SrPtGe3 (space group I4mm), +1.2% uniaxial strain along [001] | HSE06 | theoretical bandgap 0.00 eV [experiment: unstrained SrPtGe3 (BaNiSn3 type, I4mm): band gap 0 eV (a metal, no gap)]
orthorhombic MgSc2 (space group Cmcm) | HSE06 | theoretical bandgap 0.00 eV